1. NbBaP₂O₈ (space group C2/m, monoclinic), uniaxial [100] strain of +2.25%, laterally clamped: r2SCAN+rVV10 (remark: doubtful: a missing or small moment may come from starting with too little spin, or none) calculated energy gap 0.0 eV
2. Ba₂KAsO₅ (space group Immm, orthorhombic): HSE06 calculated energy gap 3.8 eV
3. PbCu₂SeTe₂ (space group Cmc2₁, orthorhombic): HSE06 calculated energy gap 0.0 eV
4. Zn₂Cd₃S₄Se (space group R3m, rhombohedral), -1.5% axial strain in the [112̄0] direction: BEEF-vdW calculated energy gap 0.6 eV
5. C15 Co₂La: optB88-vdW calculated energy gap 0.0 eV
6. PbCdCu₂O₂Te₂ (space group Fmm2, orthorhombic), at 2 GPa: HSE06 calculated energy gap 0.0 eV
7. PdV (space group P4/mmm, tetragonal): HSE12s calculated energy gap 0.0 eV
8. CuGaS2 (space group P63/mmc): WC calculated energy gap 0.4 eV; vs experiment: CuGaS2 (chalcopyrite, I-42d): band gap = 2.43 eV (300 K)
9. WMo2 (space group P-1), -3% biaxial strain in the (010) plane: r2SCAN calculated energy gap 0.0 eV
10. Sr₂F₂ClBr (space group P4mm, tetragonal): M11 calculated energy gap 11.7 eV
11. RhPt (space group P4/mmm, tetragonal): LDA calculated energy gap 0.0 eV
12. B₂PAs (space group P4̄m2, tetragonal): DSH calculated energy gap 1.8 eV
13. Na4Ca4As3P (space group P-43m): evGW0@r2SCAN calculated energy gap 2.8 eV
14. YSc2In3Se6 (space group C2/m): r2SCAN+rVV10 calculated energy gap 0.4 eV
15. InY₇O₁₂ (space group Pm, monoclinic): r2SCAN0 calculated energy gap 5.1 eV
16. PtNiBa₄ (space group P2/m, monoclinic): r2SCAN+rVV10 calculated energy gap 0.0 eV
17. Ge₅Sn (space group P3m1, trigonal): HSE06 calculated energy gap 0.0 eV
18. Mg2CuAlSe4 (space group I-42m), +1.5% biaxial strain in the (100) plane: DD-r2SCANH calculated energy gap 3.2 eV
19. YScIn2N4 (space group Pmm2): evGW0@r2SCAN calculated energy gap 2.4 eV
20. GaAuO₂ (space group R3̄m, rhombohedral): HSE06 calculated energy gap 1.1 eV
21. Mg3ZnSeTe3 (space group R3m): r2SCAN+D3(BJ)-ATM calculated energy gap 2.1 eV
22. Pb₂MgI₆ (space group C2/m, monoclinic), uniaxial [010] strain of +3%, laterally clamped: HSE12s calculated energy gap 3.2 eV
23. Au₅Ta (space group C2/m, monoclinic), at 12 GPa: HSE06 calculated energy gap 0.0 eV
24. anatase (TiO₂), (001)-plane biaxial strain: +1.6%: GFN1-xTB (tight binding) calculated energy gap 1.7 eV; vs experiment: unstrained TiO2 (anatase, I41/amd): band gap = 3.2 eV (bulk value)
25. Pt₂LaAs₂ (space group I4/mmm, tetragonal): SCAN+rVV10 calculated energy gap 0.0 eV
26. PdRh (space group P3m1, trigonal): r2SCAN calculated energy gap 0.0 eV
27. NaCl-type SnAs, at 1 GPa: LDA calculated energy gap 0.0 eV
28. Tl₂SbBi (space group I4̄2d, tetragonal): TASK calculated energy gap 0.0 eV
29. SnCd6S3Te4 (space group Cm), on the lattice of SnGe6S3Te4: HSE06 calculated energy gap 0.0 eV
30. Mg₂HgS₂Te (space group P3m1, trigonal): PBEsol calculated energy gap 0.0 eV
31. Ta₂Si₃C₄Ge (space group R3m, rhombohedral), at 6 GPa: HSE06 calculated energy gap 0.0 eV
32. Ga₃AuCa₂ (space group Cm, monoclinic): HSE06 calculated energy gap 0.0 eV